r2SCAN+rVV10 gives a free-standing (111) slab of monoclinic (P21/c) HfO₂ with 2 cation layers (with 4 H2O taken up on each face per 49 Å² cell) (remark: not checked against measurements) an out-of-plane distance between metal-ion layers 1 and 2, numbered from each free surface and averaged over the two of 2.819 Å.